DFT results

h-BN (No. 194), pair made of a boron-on-nitrogen antisite defect and substitutional beryllium on the boron site, at the measured lattice, charge 0, spin 1/2, about Cs symmetry, nucleus: N with 3 B at 1.45 Å, 3.3 Å from the atom with the most spin by r2SCAN on HSE06 geometries => quadrupole coupling eQVzz/h of ¹⁴N 0.04 MHz, net spin on the atom (in its Voronoi cell) 0.014 electrons